Simulation summary

PBE predicts that Y-site Hf (Hf_{Y}) in YScCo4B4 (P4/mmm, #123) (1/4 substitution) has a substitution energy E_sub of 0.22 eV.

PBE gives Al substituting for Ni in RuNi (R-3m) (1 in 16) a substitution energy E_sub of -1.44 eV.